DFT results

crystal; space group; case; method; remark; effective defect formation energy in the stoichiometric compound at low temperature [eV]
orthorhombic Al6Re; Cmcm; Al monovacancy, aluminum site at Wyckoff position 8e; PBEsol + dilute-defect thermodynamics; not checked against measurements; 2.05
tetragonal Ru2Al3; I4/mmm; Al antisite on the Ru site; RPBE + dilute-defect thermodynamics; not checked against measurements; 1.73
Hf2Si; I4/mcm; Hf vacancy; PBEsol + dilute-defect thermodynamics; not checked against measurements; 4.00
cubic Ni3Si; Pm-3m; Si antisite on the Ni site; RPBE + dilute-defect thermodynamics; not checked against measurements; 1.08
hexagonal Pd2Si; P-62m; Si monovacancy, crystallographic Si site with multiplicity 2 and Wyckoff letter c; r2SCAN + dilute-defect thermodynamics; "not checked against measurements; the crystal distorts easily, so it may depend on the cell; a host atom left its site as it relaxed; may depend on the cell's size"; 1.28
orthorhombic YSi; Cmcm; off-center Si on Y's site; r2SCAN + dilute-defect thermodynamics; not checked against measurements; 2.84
tetragonal Al3Zr; I4/mmm; Al interstitial, D0_23 structure; RPBE + dilute-defect thermodynamics; "not checked against measurements; a host atom left its site as it relaxed"; 2.19
trigonal Cu2Al3; P-3m1; Al interstitial; RPBE + dilute-defect thermodynamics; "not checked against measurements; defects are too plentiful for the dilute model"; 1.11
cubic Mo3Si; Pm-3n; Mo monovacancy; r2SCAN + dilute-defect thermodynamics; not checked against measurements; 2.11
tetragonal Mo5Si3; I4/mcm; Si antisite on the Mo site, Wyckoff position 4b (Mo); r2SCAN + dilute-defect thermodynamics; not checked against measurements; 1.68
cubic OsSi; Pm-3m; Si interstitial; r2SCAN + dilute-defect thermodynamics; "not checked against measurements; a host atom left its site as it relaxed; may not be converged with the cell's size"; 6.94
orthorhombic Ru2Si; Pnma; Ru monovacancy, Ru 4c site with nearest-neighbor Si at 2.45 Å; r2SCAN + dilute-defect thermodynamics; not checked against measurements; 1.68
orthorhombic ScSi; Cmcm; Si interstitial; PBEsol + dilute-defect thermodynamics; not checked against measurements; 2.98
tetragonal MoSi2; I4/mmm; Mo monovacancy; RPBE + dilute-defect thermodynamics; not checked against measurements; 2.17
PdAl; P213; Pd on Al's site; RPBE + dilute-defect thermodynamics; not checked against measurements; 1.45
trigonal Pd2Al3; P-3m1; Al interstitial; RPBE + dilute-defect thermodynamics; not checked against measurements; 0.65
tetragonal Pt2Si; I4/mmm; Pt interstitial; RPBE + dilute-defect thermodynamics; "not checked against measurements; may depend on the cell's size"; 2.59
trigonal Ni2Al3; P-3m1; Al antisite on the Ni site; PBEsol + dilute-defect thermodynamics; not checked against measurements; 0.57
orthorhombic TiSi2; Fddd; Si antisite on the Ti site, a < b < c; PBEsol + dilute-defect thermodynamics; not checked against measurements; 2.82
ScAl; Pm-3m; interstitial Sc, having pushed one Al off its site; r2SCAN + dilute-defect thermodynamics; "not checked against measurements; may not be converged with the cell's size; may depend on the cell's size; it's magnetic in only some functionals"; 4.18
orthorhombic ZrAl; Cmcm; Al monovacancy; r2SCAN + dilute-defect thermodynamics; "not checked against measurements; it's magnetic in only some functionals"; 2.17
orthorhombic PtSi; Pnma; Pt interstitial; RPBE + dilute-defect thermodynamics; "not checked against measurements; the crystal distorts easily, so it may depend on the cell; may depend on the cell's size"; 2.67
hexagonal Al5W; P6322; W antisite on the Al site, Wyckoff position 2b (Al); r2SCAN + dilute-defect thermodynamics; not checked against measurements; 1.64
cubic CoSi; P213; Co interstitial; PBEsol + dilute-defect thermodynamics; not checked against measurements; 4.72